{"compound": "trigonal TaMoN2", "space_group": "P3m1", "system": "neutral molybdenum vacancy (VMo) (site 1 of 2), supercell size: 32 atoms, reference: pure elements", "method": "PBE", "energy of formation [eV]": 1.7}
{"compound": "trigonal HfSnS2Se2", "space_group": "P3m1", "system": "neutral selenium antisite on the sulfur site (SeS) (next to 3 Sn), supercell size: 24 atoms, reference: pure elements", "method": "PET-OMat-S (machine-learned potential)", "remark": "doubtful: it includes the strain energy of another functional's geometry", "energy of formation [eV]": 0.1}
{"compound": "rhombohedral ordered Hf0.5Zr0.5C", "space_group": "R-3m", "system": "neutral hafnium vacancy (VHf), supercell size: 28 atoms, reference: pure elements", "method": "PBEsol", "energy of formation [eV]": 9.7}
{"compound": "rhombohedral In3Ga2P2As3", "space_group": "R3m", "system": "neutral phosphorus antisite on the gallium site (PGa) (next to 4 As), supercell size: 30 atoms, reference: pure elements", "method": "r²SCAN+D3(BJ)", "remark": "doubtful: it includes the strain energy of another functional's geometry", "energy of formation [eV]": 2.6}
{"compound": "monoclinic Ga3P2As", "space_group": "Cm", "system": "neutral gallium antisite on the arsenic site (GaAs) (site 1 of 2), supercell size: 36 atoms, reference: pure elements", "method": "r2SCAN", "energy of formation [eV]": 2.6}
{"compound": "trigonal TaNb2WC2", "space_group": "P3m1", "system": "neutral carbon vacancy (VC) (next to 3 Nb and 3 W), supercell size: 24 atoms, reference: pure elements", "method": "PET-OMAD-S (machine-learned potential)", "energy of formation [eV]": 2.1}
{"compound": "Al4HfZrC5", "space_group": "R3m", "system": "neutral C vacancy (site 1 of 5), 33-atom cell, from the pure elements", "method": "PET-OMAD-S (machine-learned potential)", "energy of formation [eV]": 0.9}
{"compound": "B20 cobalt monogermanide", "system": "neutral cobalt vacancy (VCo), 32-atom cell, Co-rich growth conditions", "method": "LDA", "remark": "doubtful: it includes the strain energy of another functional's geometry", "energy of formation [eV]": 0.9}
{"compound": "trigonal Hf3S4Se2", "space_group": "P-3m1", "system": "neutral selenium antisite on the sulfur site (SeS) (site 1 of 2), supercell size: 36 atoms, reference: pure elements", "method": "PBE+D3(BJ)", "energy of formation [eV]": 0.5}
{"compound": "triclinic GaAlO3", "space_group": "P1", "system": "neutral gallium vacancy (VGa) (6-fold site), supercell size: 30 atoms, reference: pure elements", "method": "PBE", "energy of formation [eV]": 9.1}
{"compound": "Ge2BiSb3Te8", "space_group": "P1", "system": "neutral Cu interstitial, 28-atom cell, from the pure elements", "method": "PBEsol", "energy of formation [eV]": 0.5}
{"compound": "SnGe9Si2", "space_group": "P3m1", "system": "neutral Sn-on-Ge antisite (site 5 of 9), 36-atom cell, from the pure elements", "method": "LDA", "remark": "doubtful: it includes the strain energy of another functional's geometry", "energy of formation [eV]": 0.1}